DFT results

When Na$_{6}$OSI$_{2}$ (space group Fm$\bar{3}$m, cubic) is calculated with PBEsol, the orientationally averaged effective hole mass (harmonic average) is 1.032 m_0, the Hill shear modulus is 15.57 GPa, the VRH-averaged elastic modulus E is 38.96 GPa, the elastic stiffness coefficient c$_{11}$ is 54.24 GPa and the elastic stiffness coefficient c$_{12}$ is 12.00 GPa.

We ran BEEF-vdW on NaKZnS$_{2}$ (space group P3m1, trigonal) and found that its orientationally averaged effective hole mass (harmonic average) is 2.206 m_0.

We ran PBEsol on PbZnSSe (space group P3m1, trigonal) and found that its orientationally averaged effective hole mass (harmonic average) is 0.799 m_0, its Hill shear modulus is 22.57 GPa, its VRH-averaged elastic modulus E is 59.47 GPa, its elastic stiffness coefficient c$_{11}$ is 89.97 GPa and its elastic stiffness coefficient c$_{12}$ is 34.72 GPa.

We ran OFR2 on Ba$_{3}$PbTa$_{2}$O$_{9}$ (space group P$\bar{3}$m1, trigonal) and found that its orientationally averaged effective hole mass (harmonic average) is 0.549 m_0.

When K$_{2}$GeH$_{6}$ (space group P$\bar{3}$m1, trigonal) is calculated with rMS-RPBEl, the orientationally averaged effective hole mass (harmonic average) is 1.070 m_0.

When CsNa$_{2}$YCl$_{6}$ (space group R3, rhombohedral) is calculated with LDA (remark: doubtful), the orientationally averaged effective hole mass (harmonic average) is 2.879 m_0.

We ran LMBJ on AgIrS$_{2}$ (space group R$\bar{3}$m, rhombohedral) and found that its orientationally averaged effective hole mass (harmonic average) is 0.770 m_0.

When ScInTe3 (space group Cmc21) is calculated with SOGGA11, the orientationally averaged effective hole mass (harmonic average) is 0.379 m_0.

We ran r²SCAN on ordered CuAlS$_{0.5}$Te$_{1.5}$ (space group C2, monoclinic) and found that its orientationally averaged effective hole mass (harmonic average) is 0.358 m_0.

We ran PBEsol on CdAl$_{4}$As$_{4}$Se (space group R3m, rhombohedral) and found that its orientationally averaged effective hole mass (harmonic average) is 0.255 m_0.

When CsYCdBr$_{6}$ (space group P312, trigonal) is calculated with HSE06 (remark: doubtful), the orientationally averaged effective hole mass (harmonic average) is 5.024 m_0.

When KTaN$_{2}$ (space group I$\bar{4}$2d, tetragonal) is calculated with PBEsol, the orientationally averaged effective hole mass (harmonic average) is 0.944 m_0, the Hill shear modulus is 28.48 GPa, the VRH-averaged elastic modulus E is 73.31 GPa, the elastic stiffness coefficient c$_{11}$ is 113.8 GPa and the elastic stiffness coefficient c$_{12}$ is 25.04 GPa.

When ordered Mg$_{0.2}$Cd$_{0.4}$Zn$_{0.4}$Te (space group I$\bar{4}$m2, tetragonal) is calculated with r2SCAN+SOC, the orientationally averaged effective hole mass (harmonic average) is 0.244 m_0.

We ran PBEsol on BaSb$_{2}$B$_{2}$O$_{7}$ (space group R32, rhombohedral) and found that its orientationally averaged effective hole mass (harmonic average) is 1.053 m_0, its Hill shear modulus is 25.35 GPa, its VRH-averaged elastic modulus E is 68.92 GPa, its elastic stiffness coefficient c$_{11}$ is 158.5 GPa and its elastic stiffness coefficient c$_{12}$ is 81.72 GPa.

When BaMg$_{2}$H$_{6}$ (space group P4/mmm, tetragonal) is calculated with LAK, the orientationally averaged effective hole mass (harmonic average) is 0.727 m_0.

We ran r²SCAN on FrZnI3 (space group P63/mmc) (remark: doubtful) and found that its orientationally averaged effective hole mass (harmonic average) is 1.057 m_0.

When Na2PdO2 (space group Cmc21) is calculated with r²SCAN (remark: doubtful), the orientationally averaged effective hole mass (harmonic average) is 2.698 m_0.

When CsYIn2Br5Cl (space group P1) is calculated with HSE06, the orientationally averaged effective hole mass (harmonic average) is 1.109 m_0, the Hill shear modulus is 1.66 GPa, the VRH-averaged elastic modulus E is 4.74 GPa, the max. Γ phonon freq. (computed cell) is 228.9 cm-1, the alloy formation enthalpy from the R3 parent compounds CsYIn$_{2}$Cl$_{6}$ and CsYIn$_{2}$Br$_{6}$ is -1.181 meV per atom and the ν$_{VRH}$ is 0.428.

When ordered Cd$_{0.25}$Zn$_{0.75}$S$_{0.75}$Se$_{0.25}$ (space group R3m, rhombohedral) is calculated with r²SCAN, the orientationally averaged effective hole mass (harmonic average) is 0.367 m_0.

When AuCNS (space group R3m, rhombohedral) is calculated with LDA, the orientationally averaged effective hole mass (harmonic average) is 0.511 m_0.

When FrAgO$_{2}$ (space group Cmcm, orthorhombic) is calculated with PBEsol+U (remark: doubtful), the orientationally averaged effective hole mass (harmonic average) is 2.556 m_0.

When RbAgTe (space group P$\bar{6}$m2, hexagonal) is calculated with LDA (remark: doubtful: the gap is so narrow that the bands may be inverted), the orientationally averaged effective hole mass (harmonic average) is 0.215 m_0.

We ran PBEsol on AlB$_{5}$Sb$_{5}$As (space group Pm, monoclinic) and found that its orientationally averaged effective hole mass (harmonic average) is 0.217 m_0, its Hill shear modulus is 71.83 GPa, its VRH-averaged elastic modulus E is 172.5 GPa, its ν$_{VRH}$ is 0.201 and its calculated Vickers hardness (empirical relation) is 10.85 GPa.

We ran LDA on Cs$_{2}$Mg$_{2}$SnTe$_{4}$ (space group C2/m, monoclinic) and found that its orientationally averaged effective hole mass (harmonic average) is 0.726 m_0.